r²SCAN on HSE06 geometries run on 4H-SiC, Be on the Si site (Be_Si), 4H polytype, charge 0, spin 1, on the hexagonal site of Si, about Cs symmetry, nucleus: C with 4 Si at 1.88 to 1.90 Å, 3.01 Å from the atom with the most spin, mean of 2 alike (remark: in a test radical the isotropic part was over 25% off the all-electron value) finished: ¹³C isotropic hyperfine parameter a_iso = 6.14 MHz, ¹³C anisotropic hyperfine parameter b (A∥ = a + 2b) = 2.61 MHz